Simulation summary

Task: estimate the ωB97X-D3(BJ) result for gaseous SiMe(OEt)⁻ (doublet, anion of: ethoxo(methyl)silicon) (remark: more diffuse functions might bind the anion more; the ion is at best metastable).
Answer: Hirshfeld partial charge on silicon -0.34 e, Hirshfeld partial charge on the methyl (Me) ligand -0.29 e, q_Hirshfeld(OEt) -0.38 e, Hirshfeld Nα − Nβ for the Si atom 0.79, sum of Hirshfeld atomic spin populations over the methyl ligand 0.10 and Hirshfeld spin population on the ethoxy ligand 0.11